Within r2SCAN on HSE06 geometries, the V$_{\mathrm{N}}$-Mn$_{\mathrm{Ga}}$ associate in GaN (charge 0, spin 5/2, about Cs symmetry, nucleus: Ga with 4 N at 1.92 to 1.96 Å, 3.29 Å from the atom with the most spin, mean of 2 alike) (remark: the isotropic part lacks core polarization; in a test radical the isotropic part was over 25% off the all-electron value) is found to have a Fermi contact term for ⁶⁹Ga of 11.8 MHz and an anisotropic part (A∥ − a$_{iso}$)/2 of the ⁶⁹Ga hyperfine interaction of 0.66 MHz.